Pd4PtAg (space group Fddd)
functional: r²SCAN
ħω_p: 3.74 eV
Fermi-surface rms average of v_F: 2.95 ×10⁵ m/s
ρ_0 × λ: 13.0 ×10⁻¹⁶ Ω m²
smallest principal plasma frequency: 3.35 eV
largest intraband plasma frequency: 4.15 eV
resistivity × MFP along the best axis: 10.5 ×10⁻¹⁶ Ω m²

C11H12N6O3 (space group Cc, No. 9)
functional: r2SCAN+rVV10 shifted to the HSE06 gap
long-wavelength refractive index: 1.81
high-frequency relative permittivity: 3.27
n(589 nm): 1.87
optical anisotropy Δn in the long-wavelength limit: 0.494
birefringence Δn at 589 nm: 0.571
constringence: 18

MoO4Sr (space group C2/m, No. 12)
functional: r²SCAN
hole effective mass along b: 9.2 m0
effective mass of holes in the a direction: 26 m0

CoMnO6Te (space group P4_2nm, No. 102)
functional: r2SCAN+U
average Bader volume per Co atom: 8.4 Å^3
average Bader volume per Mn atom: 6.9 Å^3
average Bader volume per Te atom: 8.7 Å^3
average Bader volume per O atom: 11.6 Å^3

Sr2FeAlO6 (space group Fm-3m)
functional: HSE
largest magnitude of the magnetisation integrated over one Fe-centred atomic sphere: 2.66 Bohr magnetons

I2Po2Th (space group C2/m, No. 12)
functional: r2SCAN+rVV10
average QTAIM charge of Th: 2.01 e
average QTAIM charge of Po: -0.40 e
average QTAIM charge of I: -0.60 e

Al4Ge2RuSc2 (space group I4/mmm, No. 139)
functional: r²SCAN
ρλ along the worst axis: 22.9 ×10⁻¹⁶ Ω m²

Ti6Co16Si7 (space group Fm-3m)
functional: r²SCAN
density of electronic states at ε_F: 0.51 per eV per atom

F7Li2Mg2Rb (space group I4/mmm, No. 139)
functional: r2SCAN + spin-orbit coupling
magnitude of the valence-band spin splitting: 0.00 meV
valence-band linear Rashba/Dresselhaus spin-splitting coefficient: 0.00 eV Å
conduction band spin-splitting energy: 0.00 meV
spin-splitting parameter α of the conduction band: 0.00 eV Å

Mg4RuY (space group Cmmm, No. 65)
functional: r²SCAN
occupation n_4d per Y atom: 2.3
mean energy of the filled yttrium 4d states measured from the Fermi level: -2.01 eV
occupation n_4d per Ru atom: 7.9
mean energy of the filled ruthenium 4d states measured from the Fermi level: -1.74 eV

Rb2TcBr2Cl4 (space group I4/mmm)
functional: r2SCAN+rVV10
effective hole mass parallel to the ab plane: 2.2 m0
hole eff. mass (c direction): 8.2 m0

BaCdF7Sc (space group Cmcm, No. 63)
functional: r2SCAN shifted to the HSE06 gap
index of refraction for a-polarized light (589 nm): 1.59
index of refraction along b at a wavelength of 589 nm: 1.58
n_c(589 nm): 1.57

PoS2Y2 (space group P-3m1, No. 164)
functional: r2SCAN+rVV10
closest Y–S contact distance: 2.69 Å
closest Y–Po contact distance: 3.35 Å

Sr2BeGe2O7 (space group P-421m)
functional: r2SCAN + spin-orbit coupling
magnitude of the valence-band spin splitting: 1 meV
conduction band spin-splitting energy: 0.00 meV

CaRh3Ti2 (space group P4/mmm, No. 123)
functional: r²SCAN
stiffness coefficient c11: 232 GPa
stiffness coefficient c12: 78.5 GPa
stiffness coefficient c13: 89.2 GPa
stiffness coefficient c33: 206 GPa
stiffness coefficient c44: 41.9 GPa
stiffness coefficient c66: 50.7 GPa

FeGaRu2 (space group P4/mmm, No. 123)
functional: r²SCAN
electric field gradient V_zz at Ga: 1.73 ×10²¹ V/m²
Ga-site field-gradient asymmetry parameter: 0.00
modulus of the gallium nuclear quadrupole coupling e²Qq/h: 7.15 MHz
highest ν_NQR(Ga): 3.58 MHz